Computed values

Formula  Symmetry  Method  Absorption of a small sphere in water (400 to 700 nm) [μm²/μm³]  Absorption of a small sphere in water (700 to 1350 nm) [μm²/μm³]
La3Ru2Ga3  C2/m, no. 12  r²SCAN  15  5.5
AgGa3  Pmm2, no. 25  r²SCAN  5.3  2.1
Au5Ga2Ge2  C2/m, no. 12  r²SCAN  14  2.9
Y2Pd6Sb3  P-62m  r²SCAN  20  5.6
BaPb2Sb2  R-3m  r²SCAN+rVV10  6.9  1.8
Sc2PdGa  P4/mmm, no. 123  r²SCAN  20  5.6
Zr5Ni2Rh  I4/mcm, no. 140  r²SCAN  14  4.1
Ta4Ru5Ge  P4/mmm, no. 123  r²SCAN  8.4  5.7
YRh2Ga  R-3m, no. 166  r²SCAN  17  4.4
Y3Bi2As  P-3m1  r²SCAN+rVV10  12  4.7
LaY5S6  C2/m, no. 12  r²SCAN  65  2.9
Mg3Rh4Zn  R-3m, no. 166  r²SCAN  24  5.2
La2PdAl7  I41md, no. 109  r²SCAN  13  4.1
ScPt2Cu  I4/mmm  r²SCAN  12  4.0
Ca2Cu2SbP  P-6m2, no. 187  r²SCAN  11  0.32
Y2TaC2  C2/c, no. 15  r²SCAN  17  8.7
CaSc4Au5  P4/mmm, no. 123  r²SCAN  28  8.0
BaPdCuGa2  P4/nmm, no. 129  r²SCAN  28  3.9
La4Mg3Al  R-3m  r²SCAN  17  4.5
Ti4NbCo5  P4/mmm, no. 123  r²SCAN  8.0  5.6
PuMo2Si2C  P4/mmm  r²SCAN  13  4.6
AgSn2  I4/mcm  r²SCAN  8.4  2.3
Mg3Pd2Ag2  C2/m  r²SCAN  36  1.8
Y3S2  R-3m, no. 166  r²SCAN  37  7.8